Simulation summary

We ran r²SCAN+SOC on rhombohedral FeAu (R$\bar{3}$m, No. 166) and found that its total magnetic moment per atom is 1.53 μ_B/atom.